Computed values

Calculations on an In atom (bonded to 6 O; 3.06 Å from the defect) at interstitial H (charge -1; as a hydroxyl; nearest metals In at 2.4 Å, Ga at 2.4 Å, In at 2.6 Å, In at 2.6 Å and In at 3.1 Å) in amorphous In-Ga oxide (In:Ga = 2:1) with HSE06 on r²SCAN geometries (remark: such values missed their lab check, which had only other elements; a learned potential made the glass; metals trap two of the electrons, and in HSE06 such forms are almost never as stable as charge +1; includes a lasting rearrangement of the glass) yield a C_Q (e²qQ/h) of ¹¹⁵In of 142 MHz.
With HSE06, we obtain for N$_\text{i}$ in ordered Hf$_{0.5}$Zr$_{0.5}$O$_2$ (Pc) (total magnetic moment 1 μB for q = +4 and 0 μB for q = +3, metastable configuration at q = +3) (remark: one charge is never the lowest (negative U); an unsure charge correction; such barriers missed their lab check, and real ones can be far lower) an E$_b$,n (classical, CC diagram, q = +4 before capture) of 1.93 eV.
With PBEsol ΔSCF on HSE06 geometries, we obtain for an Al atom (bonded to 5 O at 1.81 to 1.98 Å; 2.3 Å from the defect's centre; 2.2 Å into the amorphous Al2O3 from the interface at the Ga face (0001) of GaN) at an O vacancy (charge +2; 1.1 Å into the amorphous Al2O3 from the interface at the Ga face (0001) of GaN) in a stack of (0001) GaN capped with Al$_2$O$_3$ (remark: atoms' shifts narrowly missed their lab check; one small model of the interface; the glass has partly ordered; includes a wider rearrangement of the stack; the frozen core made Al's shifts 12% off in test molecules) a ΔE$_B$(Al 2p) referenced to the average line position inside the a-Al$_2$O$_3$ layer without the defect of 0.62 eV, an initial-state contribution to the Al 2p core-level shift relative to the mean line position inside defect-free amorphous Al$_2$O$_3$ of 0.79 eV and a core-hole relaxation contribution to the Al 2p chemical shift vs. the defect-free a-Al$_2$O$_3$ interior average of -0.17 eV.
With transition-state theory with Eckart tunneling on PBE0-D3(BJ)//ωB97X-D3(BJ), we obtain for the protonolysis reaction MoO$_2$Br$_2$(g) + CH$_3$SH(g) → MoO$_2$(CH$_3$S)Br(g) + HBr(g) (remark: the same calculation in ωB97M-V missed its lab check on rates) a log10 k$_{HPL}$ at 100 °C (k in cm³/molecule/s) of -21.2, a log10 k$_{HPL}$ at 200 °C (k in cm³/molecule/s) of -19.8, a log10 k$_{HPL}$ at 300 °C (k in cm³/molecule/s) of -18.8 and a log10 k$_{HPL}$ at 400 °C (k in cm³/molecule/s) of -18.1.
With PBE0-D3(BJ) on r²SCAN+rVV10 geometries, we obtain for the reaction Sn-O + CH3OH → Sn-OCH3 + H-O of one molecule with one Sn-O bond in non-crystalline SnO$_2$ (at one 2.09 Å bond selected for low product energy, attacked Sn coordinated by 6 O, leaving O by 3 Sn, Sn–O–Sn angles of 106° and 124° to the breaking bond) (remark: a learned potential made the glass) a computed band gap at Γ of the host cell before the molecule is added of 3.02 eV, a computed HOMO–LUMO gap of the reactant-complex cell at Γ of 2.93 eV and a computed HOMO–LUMO gap of the product cell at Γ of 2.96 eV.
With RPBE//rev-vdW-DF2, we obtain for Al(C2H5)3 adsorbed on Al-terminated θ-CuAl2(001) precovered with 2.2 hfac per nm² (1.83 nm² cell, hfac: hexafluoroacetylacetonate) (remark: the same calculation in rev-vdW-DF2 missed its lab check on clean surfaces; the layer rearranges into a lower form than its reference; the search may have missed a lower arrangement of the layer) an E$_{ads}$ (negative if bound) of 0.45 eV.
Calculations on the recoil ejection of O from the surface of rearranged form of bare β-Ga2O3(010) (kick 50° from the outward normal at a random open azimuth to the O atom, which has 2 O-Ga bonds to the surface and is outermost, 1.37 nm² cell at 0 K) with r²SCAN molecular dynamics (remark: not checked against measurements) yield an outward kinetic energy of the emitted oxygen atom far from the surface, estimated for a recoil of 9.368 eV of 0.08 eV, an outward kinetic energy of the emitted oxygen atom far from the surface, estimated for a recoil of 10.28 eV of 0.54 eV and an outward kinetic energy of the emitted oxygen atom far from the surface, estimated for a recoil of 14.25 eV of 2.43 eV.
Calculations on C$_\text{O}$ in α-alumina (R$\bar{3}$c) (μ$_{tot}$(q = +4) = 0 μB, μ$_{tot}$(q = +3) = 1 μB) with r2SCAN (remark: it has rearranged away from the named sites; the same atoms are lower as another defect; an unsure charge correction; such energies were too low in their lab check) yield a vertical luminescence energy for conduction-band electron capture, initial defect charge +4 of 4.75 eV and a vertical hole photoionization energy of the defect in charge state +4 of 2.41 eV.